DFT results

At the EV93 level, orthorhombic uranium iridium silicide UIrSi (Pnma, No. 62) shows a net magnetization of 0.44 μ_B/atom. At the DFT-r2SCAN level, K2MgCl2I2 (I4/mmm) (at 1.5 GPa) shows a mean atomic volume of 30.0 A^3/atom.